Calculated properties

Compound & Symmetry & Case & Theory & Remark & Result \\
\hline
As2 O8 Sc1 Y1 & I-4m2 & V_As× (site 1 of 2), 36-site supercell & r2SCAN+rVV10 & - & net spin magnetisation per cell 5 μB; largest on-site spin moment 1.102 μB \\
palmierite-type Sr₃V₂O₈ & - & Ti_Sr (10-fold site), sublattice concentration 1/6 & DFT-r2SCAN & - & net spin magnetisation per cell 2 μB; largest on-site spin moment 1.372 μB \\
y-Y₂Si₂O₇ & - & B_Si (site 1 of 2), sublattice concentration 1/8 & DFT-r2SCAN & - & net spin magnetisation per cell 1 μB; largest on-site spin moment 0.376 μB \\
Fr2 H4 Mg1 & I4/mmm & Hᵢ×, 35-site supercell & DFT-r2SCAN & - & net spin magnetisation per cell 1 μB \\
Br1 Eu1 H1 & P4/nmm & Na_Eu, 25% Na substitution & DFT-r2SCAN & - & net spin magnetisation per cell 20 μB; largest on-site spin moment 6.567 μB \\
Fr1 Rb3 Te2 & P-4m2 & V_Rb× (site 1 of 3), 24-site supercell & DFT (LDA) & doubtful: the moment doesn't fit the electron count, so bands are partly filled on this k-mesh & net spin magnetisation per cell 0.751 μB; largest on-site spin moment 0.065 μB \\
Cl1 F2 Ge1 K1 & P2₁/m & V_F×, 40-site supercell & DFT (LDA) & - & net spin magnetisation per cell 1 μB; largest on-site spin moment 0.157 μB \\
Cs4Cl3Br & Pm-3m & neutral Cs vacancy (next to 2 Br and 4 Cl), 32-atom cell & DFT-PBEsol & doubtful & net spin magnetisation per cell 0.998 μB \\
LT-TiPtGe & - & Ru_Ti, sublattice concentration 1/8 & DFT-r2SCAN & - & net spin magnetisation per cell 4 μB; largest on-site spin moment 2.301 μB \\
Al1 C2 Mn4 Sn1 & P-6m2 & V_Al×, 32-site supercell & r2SCAN+rVV10 & not the ground state; doubtful & net spin magnetisation per cell 40.38 μB \\
La2 O9 W2 & P-1 & Cd_La (site 2 of 2), sublattice concentration 1/4 & v2-sregTM & - & net spin magnetisation per cell 1.004 μB; largest on-site spin moment 0.402 μB \\
Cr1 F6 La1 & Fm-3m & Cuᵢ×, 32-site supercell & r2SCAN+rVV10 & - & net spin magnetisation per cell 13 μB; largest on-site spin moment 2.538 μB \\
K4H4Se2Mo5O23 & C2 & F substituting for O (site 1 of 24), 1 in 46 & DFT (LDA) & - & net spin magnetisation per cell 1 μB; largest on-site spin moment 0.652 μB \\
SiO2 & I-42d & Sb substituting for Si, 1 in 16 & MS-B86bl & - & net spin magnetisation per cell 1 μB; largest on-site spin moment 0.220 μB \\
MgPbF6 & R-3 & In substituting for Pb, 1 in 4 & DFT (LDA) & - & net spin magnetisation per cell 1 μB; largest on-site spin moment 0.132 μB \\
Te1 Zn1 & P6₄22 & Cr_Zn, sublattice concentration 1/12 & DFT-r2SCAN & - & net spin magnetisation per cell 4 μB; largest on-site spin moment 3.859 μB \\
Ga1 S1 & R-3m & Co_S, sublattice concentration 1/14 & DFT (LDA) & - & net spin magnetisation per cell 1 μB; largest on-site spin moment 1.093 μB \\
O6 U1 V2 & P-31m & In_V, sublattice concentration 1/6 & PBEsol+SOC & - & net spin magnetisation per cell 9.346 μB; largest on-site spin moment 1.288 μB; maximum absolute local orbital moment 1.162 μB \\
F2 Nb1 S2 & P-1 & V_F× (site 1 of 2), 30-site supercell & r2SCAN+D3(BJ) & - & net spin magnetisation per cell 1 μB; largest on-site spin moment 0.532 μB \\
K2 O4 U1 & I4/mmm & V_O× (2-fold site), 35-site supercell & DFT-PBEsol & - & net spin magnetisation per cell 2 μB; largest on-site spin moment 0.654 μB \\
angelellite (Fe₄As₂O₁₁) & - & Sn_Fe (site 2 of 2), sublattice concentration 1/8 & TM & not the ground state; doubtful: the moment doesn't fit the electron count, so bands are partly filled on this k-mesh & net spin magnetisation per cell 30.53 μB; largest on-site spin moment 3.980 μB \\
SrCaSi & P31m & neutral N interstitial, 27-atom cell & PBEsol+D3(BJ) & doubtful & net spin magnetisation per cell 0.030 μB; largest on-site spin moment 0.004 μB \\
ordered Na₀.₇₅Li₀.₂₅I & Cmmm & Cd_Na (site 2 of 2), sublattice concentration 1/12 & r2SCAN+rVV10 & - & net spin magnetisation per cell 1 μB; largest on-site spin moment 0.496 μB \\
Br4 Os1 & Cmmm & Sb_Os, sublattice concentration 1/6 & rev-vdW-DF2 & doubtful: the moment doesn't fit the electron count, so bands are partly filled on this k-mesh & net spin magnetisation per cell 2.812 μB; largest on-site spin moment 1.278 μB \\